First-principles data

| crystal | symmetry | functional | lattice contribution to the thermal conductivity along a at 300 K (Boltzmann transport, r2SCAN functional) [W m⁻¹ K⁻¹] | lattice thermal cond. κ_latt ∥ b (T = 300 K, r2SCAN, Boltzmann eq.) [W m⁻¹ K⁻¹] | c-axis phonon thermal conductivity κ_ph at T = 300 K (Boltzmann transport equation, r²SCAN meta-GGA) [W m⁻¹ K⁻¹] | Λ_50 at 300 K (phonon BTE, r2SCAN) [nm] | κ_L (avg., isotopically pure, 300 K, r2SCAN-BTE) [W m⁻¹ K⁻¹] | four-phonon contribution to the total scattering rate of heat-carrying phonons at 300 K (BTE, r2SCAN) [%] |
|---|---|---|---|---|---|---|---|---|
| monoclinic AgCdGaTe3 | Cm, no. 8 | r2SCAN+rVV10 | 1.42 | 1.88 | 1.47 | 41.5 | 1.61 | 29.6 |